Simulation summary

Q: What does DFT-LDA give for ScSbSe [P4/nmm]?
A: The volume is 23 Å³/atom.

Task: estimate the HSE result for WCdAl$_{2}$ [I4/mmm].
Answer: volume 16 Å³/atom

Task: estimate the GAM result for In$_{4}$Ga$_{3}$P$_{3}$As$_{4}$ [R3m].
Answer: volume 26 Å³/atom

Task: estimate the HISS result for CaPdAl$_{6}$ [P4/mmm] (-0.8% biaxial strain in the (001) plane).
Answer: volume 19 Å³/atom